low-temperature orthorhombic lanthanum cuprate | r2SCAN meta-GGA | crystal density: 7.06 g/cm³ | energy relative to competing phases: 25 meV per atom | E$_{coh}$: 6.15 eV/atom [measured: density = 7.03 g/cm³ (single crystal, annealed in N2)]
tetragonal AsBaRh$_{2}$Sb [#107] | r2SCAN meta-GGA | crystal density: 7.72 g/cm³ | E$_{coh}$: 4.52 eV/atom | density of states at the Fermi level: 0.64 per eV per atom
tetragonal Nb$_{2}$Re [#139] | r2SCAN meta-GGA | crystal density: 12.25 g/cm³ | E$_{coh}$: 7.09 eV/atom | density of states at the Fermi level: 0.39 per eV per atom
trigonal Co$_{2}$O$_{7}$Rb$_{2}$Sr$_{2}$ [#162] | r2SCAN+U | crystal density: 4.43 g/cm³ | energy relative to competing phases: 53 meV per atom